Computed values

compound	space group	system	functional	result	lab value
Ru2CeSi2	I4/mmm	-2% biaxial strain in the (100) plane	DFT (PBE)	DOS within ~0.2 eV of E$_{F}$ 1.073 states/eV per atom; maximum atom-resolved spin moment 0.000 μ_B	-
CrF$_{6}$LiMn	P4$_{2}$nm	-	r2SCAN meta-GGA	maximum atom-resolved spin moment 4.610 μ_B	-
LaP3O9	C2221	-	r2SCAN meta-GGA	calculated E$_{g}$ 5.8 eV	-
B4 MgS	-	-0.8% (0001) biaxial strain	DFT (PBE)	ΔE vs. the undeformed cell 0.978 meV per atom; average of the two in-plane principal stresses (tension taken as positive) -0.740 GPa	-
Cu3Au-type Cu$_{3}$Pd	-	+1% (001) biaxial strain	DFT (PBEsol)	DOS within ~0.2 eV of E$_{F}$ 0.376 states/eV per atom; ΔE vs. the undeformed cell 1.140 meV per atom; average of the two in-plane principal stresses (tension taken as positive) 1.544 GPa	-
InGa4AlN6	P3m1	-	DFT (PBEsol)	a 3.222 Å; cell length c 15.83 Å; mass per unit volume 5.889 g/cm³; nearest-neighbor distance averaged over all atoms 1.945 Å	-
LaLuO3	P3m1	-	WC	calculated minimum direct energy gap 4.327 eV	LaLuO3 (perovskite, Pnma): optical gap = 5.6 eV
MnFe2Pd4Pt5	Pmm2	on the lattice of MnFe2Pd4Ni5	DFT (PBEsol)	magnetic moment per atom 1.0 μB/atom	-